First-principles data

compound & system & functional & remark & mean energy of the Y d level in the conduction band (above the valence band edge) [eV] & bottom of the Y d level in the conduction band (above the valence band edge) [eV] & top of the Y d level in the conduction band (above the valence band edge) [eV] & filling of the Y d level in the conduction band [%] & share on Y of the Y d level in the conduction band [%] \\
\hline
hexagonal GaN (P63mc) in which Y substitutes for 1.39% of the Ga (dopant concentration 6.1×10²⁰ cm⁻³) & neutral dopants on a regular lattice, r2SCAN cell of the dopant-free crystal, SOC off & LAK on r2SCAN geometries & not checked against measurements & 5.54 & 5.38 & 5.67 & 0.0 & 34 \\